- loss of a C atom from CCHC* to the Rh(211) surface, leaving CHC* + C*: r²SCAN+rVV10//rev-vdW-DF2 (remark: the same calculation in rev-vdW-DF2 missed its lab check; the slab's lower magnetic state isn't used) activation barrier from the adsorbed reactant 1.00 eV
- polar orthorhombic (Pca21) Hf0.5Zr0.5O2 with Gd on 6.25% of the cation sites and Ta on 6.25% of the cation sites, stress-free, one quasi-random Hf14Zr14Gd2Ta2O64 cell: r²SCAN+rVV10 (remark: not checked against measurements) mean optical permittivity 4.92
- removal of one oxygen atom from an isolated CrO2I2 molecule to leave CrOI2: B2GP-PLYP-D3(BJ)//ωB97X-D3(BJ) (remark: not checked against measurements; the double hybrid and the other functionals disagree; spin-contaminated) bond dissociation energy at 0 K 6.18 eV
- HCHO(ads) → HCO(ads) + H(ads) on the W(110) surface: rev-vdW-DF2 (remark: not checked against measurements) reaction energy (each species adsorbed separately) -0.59 eV
- monoclinic ZrO2 (space group P21/c), Re on Zr's site, net spin 0 μB at charge +3 and 1 μB at charge +2: HSE06 mass-weighted displacement ΔQ between the charge states (+3/+2) 1.74 amu^½ Å, largest displacement of an atom between the charge states (+3/+2) 0.15 Å
- aqueous conversion of [Zn(P2O7)(H2O)4]²⁻ (octahedral, singlet, ligand bound by 2 phosphoryl O) to [Zn(P2O7)(H2O)5]²⁻ (octahedral, singlet, ligand bound by 1 phosphoryl O), balanced by liquid water; ligand, in any protonation state: pyrophosphate: LC-ωPBE-D3(BJ)/SMD//B3LYP-D4 with no outer waters (remark: not checked against measurements) standard Gibbs energy change at 25 °C 29.6 kJ/mol
- indium gallium oxide (amorphous, 2 In per 1 Ga), Ga atom (bonded to 4 O; 3.58 Å from the defect) at an O vacancy (charge 0; the missing O was bonded to 3 In and 1 Ga; nearest metals In at 1.7 Å, In at 2.0 Å, Ga at 2.2 Å, In at 2.7 Å and Ga at 3.3 Å): r2SCAN (remark: such values missed their lab check; a learned potential made the glass; includes a lasting rearrangement of the glass) quadrupole coupling C_Q of ⁷¹Ga 23.0 MHz, field-gradient asymmetry η 0.51
- gas-phase reaction Hf(NMe2)2(OiPr)2 → Hf(NMe2)2(OiPr) + OiPr: PBE0-D3(BJ) Hf-O distance to the leaving ligand in the reactant 1.926 Å, total Wiberg-Mayer bond order to the leaving ligand 0.99, relaxed force constant of the bond that breaks 355 N/m, Bader charge on the leaving ligand in the reactant -0.66 e, electronic dissociation energy to unrelaxed fragments 526 kJ/mol
- Mo adatom on the S side of free-standing monolayer Janus 2H-MoSSe: r²SCAN+rVV10 most stable charge with Fermi level in mid gap 1 e
- bilayer of a-SiO2 on top of a-InGaZnO4, Ga atom (bonded to 4 O at 1.84 to 1.90 Å; 2.0 Å into the amorphous InGaZnO4 from the interface) in a stack: HSE06 (remark: one small model of the interface) intrinsic-atomic-orbital (IAO) charge of Ga (ground state) 1.05 e
- rutile TiO2 supercell (16 formula units) containing 1 oxygen vacancy and 2 Nd substituting for Ti, lowest-energy ordering found, stress-free lattice, symmetry P1, ideal rutile axes chosen so that a ≤ b, single domain, mechanically clamped response at 0 K: r²SCAN+rVV10 with PBEsol's Born charges and ε∞ (remark: this method missed its lab check; the rutile cell is partly reconstructed; the rutile cell can't hold a distortion that may lower it; the cell is polar, so this may be a frozen ferroelectric's response; undoped rutile TiO2 comes out much too soft) lowest principal static permittivity 35.8, middle principal static permittivity 63.7, highest principal static permittivity 104
- gaseous SbCl4⁻, singlet, anion of: antimony tetrachloride: ωB97X-D3(BJ) zero-point energy 0.111 eV, lowest harmonic wavenumber 76 cm-1, highest harmonic wavenumber 368 cm-1
- wurtzite ZnO doped with 8.33% Ca on the cation sites, (0001) film, -3% epitaxial strain, one Zn44Ca4O48 SQS supercell, single-domain state: LDA (remark: the same calculation in r2SCAN+rVV10 missed its lab check) piezoelectric constant d33,f of a clamped film (along its normal) 3.68 pm/V
- the aqueous equilibrium [Mo(H2O)6]³⁺ + NH2OH ⇌ [Mo(NH2OH)(H2O)5]³⁺ + H2O, ligand, in any protonation state: hydroxylamine: LC-ωPBE-D3(BJ)/SMD//B3LYP-D4 with no outer waters (remark: the same calculation in ωB97M-V/SMD missed its lab check; the method's mean absolute error on like measurements is 8.8 log units) log10 of the binding constant at 25 °C 6.8
- reaction AlH(iPr-amd)* → AlH* + iPr-amd* on Al/Co-terminated CoAl(110), iPr-amd: N,N'-diisopropylacetamidinate: rev-vdW-DF2 (remark: a much lower path may exist; DFT didn't follow the whole path) Al-N distance in the transition state (breaking bond) 2.83 Å, magnitude of the transition state's imaginary frequency (rigid slab) 60 cm-1, net Bader charge on the adsorbate in the transition state -0.29 e, zero-point correction to the forward barrier -0.04 eV
- bare m-HfO2(-111) surface, F atom (in F5Mo; bonded to Mo; one of 3 alike) of reacted MoF6 (split into F5Mo (on Hf and O) and F (on Hf)), areal coverage of 0.76 per square nanometer: r²SCAN+rVV10 (remark: other products may be lower) bond length F-Mo 1.85 Å, height above the adsorbate-free surface's top heavy atom 2.1 Å
- the aqueous cleavage of the Si-N bond of Si(NH2)2(OH)-NHSiH3 (a cluster model of silicon nitride) by F⁻ with NH4⁺, 3 further explicit waters, etchant at 1 mol/L, its parts already together, associative path: r²SCAN-D4/SMD//B3LYP-D4 (remark: this method missed its lab check) Gibbs energy of the reactant complex relative to the separated reactants (25 °C) 4.8 kJ/mol, Gibbs energy of the first transition state relative to the separated reactants (Si-F forms, 25 °C) 38.4 kJ/mol, Gibbs energy of the first intermediate relative to the separated reactants (adduct, 25 °C) 22.1 kJ/mol, Gibbs energy of the second intermediate relative to the separated reactants (adduct, 25 °C) -20.7 kJ/mol, Gibbs energy of the third intermediate relative to the separated reactants (adduct, 25 °C) -5.3 kJ/mol, Gibbs energy of the fourth transition state relative to the separated reactants (H transfer, 25 °C) 22.4 kJ/mol
- Ga(OH)2(H2O)–PH2 + H3O⁺(aq) (Ga–P acid hydrolysis, GaP cluster model), hydrolytic pathway, 1 M etchant, 4 added explicit waters: ωB97M-V/SMD//B3LYP-D4 (remark: this method missed its lab check; in ωB97M-V/SMD it lies below a neighboring minimum, so is no barrier from that side; includes the metal's uptake of water; the metal may hold too few waters) Gibbs energy of the second transition state relative to the separated reactants (Ga-P breaks, 25 °C) -10.4 kJ/mol
- H-terminated GaN(0001), reaction SiH2(g) + H* → SiH3* (insertion in a surface bond) at a surface Ga atom, 0.75 ML H coverage, 1.05 nm² surface cell: r²SCAN+rVV10 (remark: not checked against measurements; a structure isn't fully relaxed) adsorption energy before reaction (negative if bound) -1.88 eV, reaction energy (from the separated reactants to the product) -2.98 eV
- formation of MoO2N* and Br* from MoO2NBr* on the Mo/N-terminated β-Mo2N(001) slab: rev-vdW-DF2 (remark: this method missed its lab check) activation barrier from the adsorbed reactant 0.02 eV
- amorphous InGaZnO_x (In/Ga/Zn molar ratio 1/4/1), O atom (bonded to 2 In, 1 Ga and 1 Zn; to 1 In, 1 Ga and 1 Zn without the defect; 2.54 Å from the defect) at an O vacancy holding one H (charge -1; as H on metal; the missing O was bonded to 1 In and 2 Ga; nearest metals Ga at 1.5 Å, In at 1.6 Å, Ga at 2.3 Å, Ga at 3.3 Å and Zn at 3.6 Å): LAK on r²SCAN geometries (remark: such values missed their lab check; a learned potential made the glass; metals trap two of the electrons, and in HSE06 such forms are almost never as stable as charge +1) quadrupole coupling C_Q of ¹⁷O -3.82 MHz
- glassy Ga2O3, Ga atom (bonded to 5 O; 2.70 Å from the defect) at an O vacancy (charge +2; the missing O was bonded to 3 Ga; nearest metals Ga at 2.0 Å, Ga at 2.1 Å, Ga at 2.7 Å, Ga at 3.0 Å and Ga at 3.0 Å): HSE06 on r²SCAN geometries (remark: such values missed their lab check; a learned potential made the glass) quadrupole coupling C_Q of ⁷¹Ga -27.4 MHz
- electron-impact ion-pair formation from gas-phase LaBr2(NH2) giving LaBr(NH2)⁺ and Br⁻: ωB97M-V//ωB97X-D3(BJ) (remark: not checked against measurements) thermochemical threshold energy at 0 K 6.85 eV
- amorphous Cu80P20, melt-quenched: r²SCAN on PBEsol geometries (remark: a learned potential made the glass) rough share of the projected density of states at the Fermi level (on Cu) 83 %, rough share of the projected density of states at the Fermi level (on P) 17 %
- the gas-phase dissociative electron attachment e⁻ + HfF(NMe2) → HfF + NMe2⁻: r²SCAN-D4//ωB97X-D3(BJ) (remark: not checked against measurements) thermochemical threshold energy at 0 K 3.27 eV
- isolated neutral Ne–V atom pair, lowest-energy state found, with respect to the isolated atoms: scalar-relativistic MP2 (remark: not checked against measurements) interaction energy (0.4 Å apart) 1001.2 eV, interaction energy (0.45 Å apart) 712.0 eV, interaction energy (0.5 Å apart) 510.5 eV, interaction energy (0.6 Å apart) 277.4 eV, interaction energy (0.7 Å apart) 163.6 eV, interaction energy (0.8 Å apart) 104.3 eV
- reaction RuCp2* → Ru(cyclo[CCHCHCHCH])(Cp)* + H* on Ru(0001) precovered with 1.3 (Cp) per nm², surface cell area 1.59 nm²: harmonic transition-state theory on optB88-vdW//rev-vdW-DF2 (remark: the same calculation in rev-vdW-DF2 missed its lab check on clean surfaces' barriers; may be too fast, as any rise to the separated fragments isn't counted) log10 of the forward rate constant in s⁻¹ (200 °C) 10.9, log10 of the forward rate constant in s⁻¹ (300 °C) 11.3, log10 of the forward rate constant in s⁻¹ (400 °C) 11.5
- wet-etch step in which liquid water breaks the Si-C bond of Si(OH)F2-CH2SiH3 (cluster model for SiC or SiCO), microsolvated by 3 additional waters, in pure water, associative channel: PBE0-D3(BJ)/SMD//B3LYP-D4 (remark: this method missed its lab check) Gibbs energy of the reactant complex relative to the separated reactants (25 °C) 7.2 kJ/mol, Gibbs energy of the intermediate relative to the separated reactants (adduct, 25 °C) 35.9 kJ/mol, Gibbs energy of the second transition state relative to the separated reactants (Si-C breaks and 2 H transfers, 25 °C) 158.8 kJ/mol, Gibbs energy of the product complex relative to the separated reactants (25 °C) -62.0 kJ/mol
- an isolated pair of neutral H and Pd atoms, lowest electronic state found, head-on collision, by centre-of-mass energy: scalar-relativistic Hartree-Fock (remark: not checked against measurements) distance of closest approach (at 1 eV) 1.144 Å, distance of closest approach (at 3 eV) 1.050 Å, distance of closest approach (at 10 eV) 0.885 Å, distance of closest approach (at 30 eV) 0.704 Å, distance of closest approach (at 100 eV) 0.508 Å, distance of closest approach (at 300 eV) 0.3451 Å
- Ru4Si3 (space group Pnma): optB88-vdW//rev-vdW-DF2 formation energy -0.4 eV/atom
- aqueous [SeO3]²⁻, trigonal pyramidal, singlet: B3LYP-D4/C-PCM with 12 explicit outer waters mean bond length from Se to oxo 1.718 Å, mean number of hydrogen bonds donated to the outer waters 0.0, mean number of hydrogen bonds accepted from the outer waters 8
- adsorbate-free Al (111) facet, O atom (bonded to 3 Al of the surface) of the adsorbed product of the step MoO2Cl2 → MoOCl2* + O*, areal coverage of 0.91 per square nanometer: RPBE ΔSCF on r²SCAN+rVV10 geometries (remark: not checked against measurements; the product may have lower forms) core-level O 1s binding-energy shift (relative to O bonded to Mo in gaseous MoO2Cl2, after adding the adsorbate-free surface's work function) -3.34 eV